First-principles data

1. Sn in I4₁/amd, no. 141, white-tin-type structure, in tension along [110], other stresses relaxed: DFT-r2SCAN (remark: not checked against measurements) engineering tensile strain at the peak stress 12.5 %
2. Ni in Fm-3m, in tension along [211], other stresses relaxed: DFT-r2SCAN (remark: not checked against measurements; in PBEsol an instability sets in before the peak) engineering tensile strain at the peak stress 22.5 %
3. AlSb in F-43m, no. 216, in tension along [110], other stresses relaxed: RPBE (remark: not checked against measurements) engineering tensile strain at the peak stress 22.5 %
4. GaSb in F-43m, no. 216, in tension along [111], other stresses relaxed: RPBE (remark: not checked against measurements; in r2SCAN an instability sets in before the peak) engineering tensile strain at the peak stress 15 %